First-principles data

Crystal  Symmetry  Functional  Remark  Bulk elastic modulus [GPa]
V₈Ta₃Hf  #156  HSE06  -  205
FeMn₂  #15  MEAM (force field)  -  143
Mn4PdNi5  Pmmm  r2SCAN  doubtful: it relaxed to a cell whose proportions differ from the given one's by over 8%  158
Ba₄S₃O  #215  PBEsol  -  35
RhMg₂Sr  #63  PET-OMAD-S (machine-learned potential)  -  41
SbAlO₃  #160  PBEsol  -  117
TiP₄  #65  r2SCAN  -  105
In2Al3GaAs4Sb2  P1  PBEsol  doubtful: it relaxed to a cell whose proportions differ from the given one's by over 8%  60
SnZn₄Sc₃Si  #174  HSE06  -  89
Al₄AgCu₃Co₂  #38  EAM (force field)  -  107
Ir₃Ru₂NiBa₃Sb₆  #22  PET-OMat-S (machine-learned potential)  -  60
Cu2Co2Cl6IBr  P1  MACE-MPA-0 (machine-learned potential)  -  6